We ran HSE06 hybrid DFT on Ga-site Cd (CdGa) (next to 6 Ga and 6 Ti) in trigonal Ga₂N₂TaTi₃ in P3m1, no. 156 (1 in 8) and found that its density of states within about 0.4 eV of the Fermi energy is 0.354 states/eV per atom. When Mg2Hf2Ti in I4/mmm is calculated with HSEsol, the density of states within about 0.4 eV of the Fermi energy is 0.539 states/eV per atom. When Al-site Pb (PbAl) (site 1 of 3) in orthorhombic Al₈CoHf₂ in Cmmm, no. 65 (1 in 24) is calculated with DFT (PBEsol), the density of states within about 0.4 eV of the Fermi energy is 0.389 states/eV per atom. We ran r2SCAN meta-GGA on Se-site Bi (BiSe) in cubic Cu₃SbSe₄ in P4̄3m, no. 215 (1 in 16) and found that its density of states within about 0.4 eV of the Fermi energy is 0.417 states/eV per atom. When Ga-site Si (SiGa) (next to 4 Bi and 4 Ga) in tetragonal BiGa₃ in P4mm, no. 99 (1 in 24) is calculated with r2SCAN meta-GGA (remark: doubtful: it relaxed to a cell whose proportions differ from the given one's by over 8%), the density of states within about 0.4 eV of the Fermi energy is 0.428 states/eV per atom. We ran r2SCAN meta-GGA on monoclinic BaCu₂Si in C2/m, no. 12 and found that its density of states within about 0.4 eV of the Fermi energy is 0.392 states/eV per atom. We ran optB88-vdW on ZrTaNb9 in Cm and found that its density of states within about 0.4 eV of the Fermi energy is 1.448 states/eV per atom. When Ba-site La (LaBa) in orthorhombic ordered Ba₀.₅Sr₀.₅Ge in Pmc2₁, no. 26 (1 in 8) is calculated with DFT (PBEsol), the density of states within about 0.4 eV of the Fermi energy is 0.488 states/eV per atom. We ran LAK on tetragonal Al₃La₂Pt₄Sn in P4̄m2, no. 115 and found that its density of states within about 0.4 eV of the Fermi energy is 0.519 states/eV per atom. We ran DFT (PBEsol) on Ag substituting for Mo in TaMoN in P4/nmm (12.5% Ag) and found that its density of states within about 0.4 eV of the Fermi energy is 0.386 states/eV per atom. We ran r2SCAN meta-GGA on Bi-site As (AsBi) in tetragonal Ba₂Bi in I4/mmm, no. 139 (1 in 10) and found that its density of states within about 0.4 eV of the Fermi energy is 0.518 states/eV per atom. We ran rev-vdW-DF2 on B-site Al (AlB) in tetragonal Ag₂BBaSe₄ in I4̄2m, no. 121 (1 in 4) and found that its density of states within about 0.4 eV of the Fermi energy is 0.349 states/eV per atom. We ran DFT (PBEsol) on Au substituting for Co (site 1 of 2) in Co2AgCu4 in R3m (12.5% Au) and found that its density of states within about 0.4 eV of the Fermi energy is 0.708 states/eV per atom, its DOS spin polarization near E_F is -52.17 %, its total magnetic moment per cell is 10.99 Bohr magnetons and its maximum spin magnetic moment on a single atom is 1.645 Bohr magnetons. When SrMgAu5 in I-4m2 is calculated with optB88-vdW, the density of states within about 0.4 eV of the Fermi energy is 0.333 states/eV per atom. When Zr substituting for Sc in ScFe2CP in Cmcm (1 in 6) is calculated with DFT (PBEsol), the density of states within about 0.4 eV of the Fermi energy is 0.553 states/eV per atom. We ran HSE06 hybrid DFT on Mo substituting for Mn (next to 4 Co and 4 Mn) in Mn2CoSn in F-43m (1 in 16) and found that its density of states within about 0.4 eV of the Fermi energy is 0.195 states/eV per atom, its DOS spin polarization near E_F is 6.46 %, its total magnetic moment per cell is 71 Bohr magnetons and its maximum spin magnetic moment on a single atom is 3.987 Bohr magnetons. We ran SOGGA11 on Sc-site Pt (PtSc) in NaCl-type ScSe (1 in 16) and found that its density of states within about 0.4 eV of the Fermi energy is 0.585 states/eV per atom. When Si-site vanadium in hexagonal Hf₅Si₃ in P6₃/mcm, no. 193 (1 in 12) is calculated with optB88-vdW, the density of states within about 0.4 eV of the Fermi energy is 0.578 states/eV per atom. When monoclinic ordered Zr₀.₅Ti₀.₅Se₂ in C2/m, no. 12 is calculated with r2SCAN meta-GGA (remark: doubtful: the average over energy may be far from the value at the Fermi level itself, and can even change the other way), the density of states within about 0.4 eV of the Fermi energy is 0.177 states/eV per atom. When Ni-site Mn (MnNi) (6-fold site) in hexagonal Ni₅Sc in P6/mmm, no. 191 (10% Mn) is calculated with MS2, the density of states within about 0.4 eV of the Fermi energy is 0.835 states/eV per atom, the DOS spin polarization near E_F is -37.03 %, the total magnetic moment per cell is 6.798 Bohr magnetons and the maximum spin magnetic moment on a single atom is 3.297 Bohr magnetons. When orthorhombic Co₃Fe₂Pt₃ in Pmmm, no. 47 is calculated with r2SCAN+rVV10, the density of states within about 0.4 eV of the Fermi energy is 0.608 states/eV per atom, the DOS spin polarization near E_F is -58.09 % and the maximum spin magnetic moment on a single atom is 3.298 Bohr magnetons. We ran HSE06 hybrid DFT on Hf2Zr2Al3 in P6/mmm and found that its density of states within about 0.4 eV of the Fermi energy is 0.408 states/eV per atom. We ran DFT (PBEsol) on S-site Cl (ClS) in lautite (AsCuS) in Pnma, no. 62 (1 in 8) and found that its density of states within about 0.4 eV of the Fermi energy is 0.205 states/eV per atom. We ran WC on trigonal Mn₈Nb₂TiZr in P3m1, no. 156 and found that its density of states within about 0.4 eV of the Fermi energy is 1.435 states/eV per atom.